DFT results

RuOsPO5 [C2/c] by N12 (remark: doubtful: it includes the strain energy of another functional's geometry) => mixing enthalpy with respect to I41/amd Os2PO5 and I41/amd Ru2PO5 -6.380 meV/atom